amorphous SiO₂ with 4.1 OH per 100 Å² of surface, reaction O-H* + Ru(tmm)(CO)3 → O-Ru(CO)3(tmm·H)* (Ru(tmm)(CO)3 = tricarbonyl(trimethylenemethane)ruthenium) at a full inhibitor layer of trimethoxy(propyl)silane (bound by Si(nPr)(OMe)3 + H* → SiC5H13O2* + CH4O; 2.8 per nm²), 1.45 nm² cell | r²SCAN+rVV10 (remark: not checked against measurements; from a constrained structure, not a true saddle; one patch of a glass that a learned potential made; the slab has a lower form; the true top may be higher) | transition-state energy (relative to the separated reactants) 1.87 eV | activation barrier (from the adsorbed state) 2.32 eV | shift of the transition-state energy by the inhibitor (inhibited less uninhibited surface, each at its best site) 1.71 eV